Simulation summary

Within HSE06, LiSn$_2$P$_3$O$_{10}$ (space group P2$_1$/c) is found to have a V/N of 16 Å3/atom. Within HSE06, double perovskite Sr$_2$YSbO$_6$ is found to have a V/N of 14 Å3/atom. a (10$\bar{1}$0)-oriented Mg$_4$CdTe$_5$ surface (space group P3m1) was studied in r2SCAN, where its surface energy γ equals 0.3 J m⁻². Cu$_3$Be (space group P4/mmm) was studied in r2SCAN (remark: −1.30 eV on another face), where its F adsorption energy (r2SCAN) equals -0.647 eV. La$_3$BiO (space group Pm$\bar{3}$m) was studied in r2SCAN+rVV10, where its lowest antisite pair formation energy equals 2.14 eV. Within r2SCAN+rVV10, ZnSnAs2 (space group P-4m2) is found to have a net spin moment of 0.0 μ_B/atom. a (111)-oriented Ag$_2$CdSnSe$_3$S surface (space group Cm) was studied in r2SCAN, where its surface energy γ equals 0.4 J m⁻². Within r2SCAN+rVV10, without spin-orbit coupling, averaged at 300 K, over all directions, Ca$_2$DyRuO$_6$ (space group C2/m) is found to have a mean hole effective mass m$_h$* of 4.28 m_0.